r²SCAN on r²SCAN+rVV10 geometries run on amorphous Al3O3N, reaction Al-O + HBr → Al-Br + H-O of one molecule with one Al-O bond, at one 1.74 Å bond picked for a low transition state, with the attacked Al bonded to 2 O and 2 N, and the leaving O to 3 Al at angles of 90° and 124° to the bond (remark: the same calculation in r2SCAN+rVV10 missed its lab check on reaction energies; a learned potential made the glass; other bonds change too; the search is unsure in glasses with a metal; the molecule falls apart with no barrier; the attacked bond doesn't fully break) finished: reaction energy relative to the gas-phase molecule and the pristine glass (negative = exothermic) = 1.46 eV
HSE06 run on rutile tin dioxide [P4_2/mnm], W_Sn, charge +1, spin 1/2, about D2h symmetry, nucleus: O with 3 Sn at 2.06 Å, 3.61 Å from the atom with the most spin, mean of 4 alike (remark: sensitive to the k-mesh) finished: ¹⁷O HFC principal value A_ii (lowest in magnitude) = -0.64 MHz, principal component of A(¹⁷O) with the second-largest magnitude = -1.25 MHz, largest-magnitude principal value of the ¹⁷O hyperfine tensor = -1.38 MHz, core-polarization contribution to the ¹⁷O isotropic hyperfine coupling constant = 0.02 MHz
HSE06 run on diamond cubic silicon [Fd-3m], Fe_i–Au_Si, charge 0, spin 3/2, about Cs symmetry, nucleus: Au with 4 Si at 2.33 to 2.47 Å and 1 Fe at 2.56 Å, part of the defect, 2.56 Å from the atom with the most spin (remark: transition-metal guests' couplings missed their lab check) finished: isotropic HFCC of gold-197 = 5.63 MHz, gold-197 anisotropic hf parameter b (A∥ = a + 2b) = 2.05 MHz
r²SCAN run on Ta2C [P-3m1], O trapped at a vacancy of C, O next to 6 Ta finished: minimum O-Ta distance = 2.24 angstrom, distance from O to the nearest ideal C lattice site (vacant) = 0.00 angstrom
r²SCAN+rVV10 run on (101)-oriented alpha-cristobalite SiO2 with 4.9 Q3 Si-OH surface sites per nm², band of the bend of OH bonded to Si (mixed with the C-C stretch of CH3 bonded to C; the lower in wavenumber of 2 such; 2 modes per cell) at the reacting site after the step O-SiMe3* + SiH2(NEt2)2 → O-SiH2(NEt2)* + SiMe3(NEt2) (earlier: SiMe3(NMe2) binds at O-H and loses NMe2 as HNMe2), 1.6 nm² cell (remark: such values missed their lab check in r2SCAN+rVV10; the product may have lower forms) finished: intensity-weighted band center in the harmonic approximation = 1029 cm^-1, vibrational wavenumber in the harmonic approximation with hydrogen exchanged for deuterium = 821 cm^-1
r²SCAN+rVV10 run on holmium-doped HfO2, monoclinic P21/c polymorph, 18.8% cation-site substitution, 4.69% of O sites vacant as compensation, stress-free, one quasi-random Hf26Ho6O61 cell finished: tr(ε^S)/3 (static, relative) = 16.6, smallest principal component of the clamped static dielectric tensor = 14.8, ε_2^S (static, ε_1^S ≤ ε_2^S ≤ ε_3^S, principal values) = 17.1, largest principal static ε_r at constant strain = 18.0
PBEsol ΔSCF on r²SCAN+rVV10 geometries run on bare GaAs (110) substrate, F atom (bonded to B; F-B 1.38 Å; one of 2 alike) of intact adsorbed BF3, coverage 0.74 per nm² (remark: its lab check passed, but had no case like this) finished: E_B(F 1s) (adsorbate-free surface E_vac = 0, calibrated to one experimental line) = 690.83 eV
r²SCAN run on amorphous 2:1:2 indium-gallium-zinc oxide, Zn atom (bonded to 4 O at 1.91 to 2.02 Å) (the highest in coupling of 3 such), defect-free, quenched sample 6 (remark: such values missed their lab check; a learned potential made the glass) finished: QCC C_Q for Zn-67 = 17.7 MHz, quadrupolar asymmetry parameter η_Q = 0.54
r²SCAN+rVV10 run on wurtzite ZnO doped with 25% Ca on the cation sites, (0001) film at -2% biaxial strain, one quasi-random Zn36Ca12O48 cell finished: effective number of nearest neighbors of Zn = 4.0, mean bond length at Zn sites = 1.968 angstrom, effective number of nearest neighbors of Ca = 4.0, mean bond length at Ca sites = 2.207 angstrom, effective number of nearest neighbors of O = 3.7, mean bond length at O sites = 2.001 angstrom
RPBE run on Pt migration along the hcp Ru (10-12)[1-210] symmetric tilt GB (remark: the same calculation in r2SCAN missed its lab check) finished: migration energy of the Pt–vacancy pair on Ru sites along [1-210] = 2.42 eV, migration energy of the Pt–vacancy pair on Ru sites along [10-1-1] = 2.68 eV
HSE06 on r²SCAN+rVV10 geometries run on cubic zinc-blende AlN with 12.5% of the cations substituted by Li and 12.5% by V, stress-free, one quasi-random Al36Li6V6N48 cell (remark: this method missed its lab check) finished: calculated electronic band gap (counting any defect levels) = 0.9 eV
r²SCAN + harmonic transition-state theory run on zirconium nitride [Fm-3m], diffusion of interstitial phosphorus, at rest P takes a site of N and pushes that atom out, under 1 bar of P2, as if the solution stayed dilute and no compound formed (remark: not checked against measurements; the small cell strains the saddle, raising its energy) finished: base-10 logarithm of the permeability in atoms per meter per second at 100 °C = -86.2, base-10 logarithm of the permeability in atoms per meter per second at 400 °C = -39.8, base-10 logarithm of the permeability in atoms per meter per second at 800 °C = -18.2